First-principles data

With r2SCAN+D3(BJ)-ATM, we obtain for the (110) surface of RhPd5 (P4/mmm) (t_film = 3.9 Å) a calculated band gap of 0.00 eV.

Calculations on a neutral Ca vacancy (site 2 of 3) in Ca5Mg (P-6m2) (24-atom cell, Mg-rich) with PBEsol yield a ΔEf of 0.77 eV.

Calculations on the (101) surface of Nb4GaGe (P4/mcc) (t_film = 6.0 Å) with PBEsol yield an electronic density of states near the Fermi level (within about 0.2 eV) of 0.892 states/eV per atom.

Calculations on Rb2CuAuBr6 (I4/mmm) with HSE06 yield a mean atomic volume of 33.4 Å^3/atom.

With r²SCAN, we obtain for a cadmium-on-zinc substitution (Cd_Zn) in CoPdZnO4 (Imma) (1/4 substitution) an electronic density of states near the Fermi level (within about 0.4 eV) of 0.128 states/eV per atom and a largest atomic spin magnetic moment of 0.536 Bohr magnetons.

Calculations on a phosphorus-on-nitrogen substitution (P_N) (next to 6 Hf) in Hf3ZrCN2 (R3m) (1/8 substitution) with MACE-MPA-0 (machine-learned potential) yield a substitution energy E_sub of 2.21 eV.

With r2SCAN+rVV10, we obtain for the (001) surface of Y3Co (Pnma) (6.2 Å film) an electron work function of 3.26 eV.

Calculations on a tantalum-on-niobium substitution (Ta_Nb) in NbWV2S8 (P3m1) (1/4 substitution) with rVV10 yield an electronic density of states near the Fermi level (within about 0.4 eV) of 0.409 states/eV per atom, a spin polarisation of the electronic states near the Fermi level of -21.42 %, a net spin magnetisation per cell of 7.28 Bohr magnetons and a largest atomic spin magnetic moment of 0.837 Bohr magnetons.

With sX-LDA, we obtain for a two-dimensional structure of Ca2SCl2 (R-3m) (number of layers: 1) a calculated direct band gap of 4.993 eV.

Calculations on the (100) surface of ScNbSi (P4/nmm) (t_film = 7.7 Å) with PET-OMAD-S (machine-learned potential) yield a surface energy per unit area of 1.98 J/m².

With r²SCAN, we obtain for potassium aurate(III) (KAuO2) (Cmcm) a calculated direct band gap of 2.340 eV.

Calculations on an iodine-on-sulfur substitution (I_S) (site 2 of 3) in a sheet of MoVS3Se (I doping level: 5.56%) with r²SCAN yield an out-of-plane distance between the outermost atoms of 3.586 Å, an average distance from the impurity site to the 3 nearest atoms of 2.771 Å and a per-atom area change ΔA/A0 of 1.086 %.

With PBEsol, we obtain for Ag2In2Sn (P4/mbm) a wavenumber of the lowest-lying optical phonon at the Brillouin zone centre (negative if imaginary) of 29.99 1/cm.

Calculations on the (11-20) surface of KTlO2 (R-3m) (t_film = 6.9 Å) with PBEsol yield a conduction band minimum below the vacuum level of 3.39 eV.

Calculations on Cs substituting for Rb (12-fold site) in Rb3CrH6 (Fm-3m) (1 in 12) with HSE06 yield a calculated largest Eg near the Fermi energy of 4.483 eV, a calculated occupied-unoccupied gap of 4.483 eV, a net spin magnetisation per cell of 12 Bohr magnetons and a largest atomic spin magnetic moment of 2.416 Bohr magnetons.

Calculations on the (11-20) surface of CsCrTe2 (R-3m) (t_film = 4.1 Å) with PBEsol yield a surface energy per unit area of 0.26 J/m².